DFT results

Formula & Case & Method & Remark & Thermodynamic charge-state transition energy (+3/+1) measured from the valence band top of amorphous InGa$_3$Zn$_2$O$_8$ [eV] \\
\hline
interstitial In near the interface of amorphous Al2O3 on amorphous InGa3Zn2O8 & 4.9 Å into the amorphous Al2O3 from interface 2, bonded to 5 O at charge +3, bonded to 2 O at charge +1 & HISS & one site in one model; includes a wider rearrangement of the stack; the defect moves or rebonds away from this site; the same calculation in HSE06 missed its lab check & 3.76 \\